Formula & Symmetry & Method & Formation energy per atom [eV/atom] \\
\hline
Cd3S2Se & Imm2 & DFT-PBEsol & -0.60 \\